Sc$_{4}$Ag$_{2}$GaAl [#123], (201)-oriented surface / r²SCAN / γ$_{surf}$ 1.43 J/m2
ordered In$_{0.2}$Ga$_{0.8}$As [#4], (001)-oriented surface / r2SCAN+rVV10 / γ$_{surf}$ 0.73 J/m2
CuAlBPN$_{4}$ [#82] / DD-r2SCANH with spin-orbit coupling / calculated E$_{gap}$ 4.03 eV
Dy$_{2}$O$_{3}$ [#166] / HSE (remark: 4f levels left out) / calculated E$_{gap}$ 4.77 eV; vs experiment: Dy2O3 (Ia-3): band gap 4.9 eV
Ca$_{11}$CdO$_{12}$ [#123] / r²SCAN / total magnetic moment per atom 0.00 μB per atom
NbAs [#109] / r2SCAN+rVV10 / density ρ 7.99 g/cm³ / E$_{hull}$ (compound itself excluded from the hull) -118 meV/atom / energy of cohesion 5.73 eV per atom / density of states at the Fermi level 0.06 per eV per atom; vs experiment: density 7.93 g/cm³ (tetragonal)
Sr$_{21}$Zn$_{41}$Si$_{3}$P$_{40}$ [#1] / LAK / cell volume per atom 21.2 A^3/atom
Sr$_{2}$HgGa [#225] / r²SCAN / total magnetic moment per atom 0.00 μB per atom
Ta$_{3}$Ni$_{2}$Si [#227] / r²SCAN / mean energy for a set of vacant lattice sites 2.32 eV
Ca$_{2}$HfTiO$_{6}$ [#11] / r²SCAN / r2SCAN high-frequency relative permittivity 4.79
HgSbAs [#160], (0001)-oriented surface / r2SCAN+D4 / γ$_{surf}$ 0.17 J/m2
CuPd2Te2 [C2] / r²SCAN / heat of formation -0.25 eV per atom
Sc2Mg2Ag [I4/mmm] / r2SCAN+rVV10 / modulus of elasticity in shear 32 GPa / Young's modulus 81 GPa
CsLiBa$_{2}$TiNb$_{2}$O$_{10}$ [#12] / r²SCAN / cell volume per atom 14.0 A^3/atom
SrNiO3 [Pnma] / r2SCAN+rVV10 / density ρ 5.45 g/cm³ / E$_{hull}$ (compound itself excluded from the hull) -79 meV/atom / energy of cohesion 5.07 eV per atom
BaSi [#63] / r2SCAN+rVV10 / density ρ 4.42 g/cm³ / E$_{hull}$ (compound itself excluded from the hull) -27 meV/atom / energy of cohesion 4.08 eV per atom / density of states at the Fermi level 0.25 per eV per atom; vs experiment: density 4.433 g/cm³ (X-ray)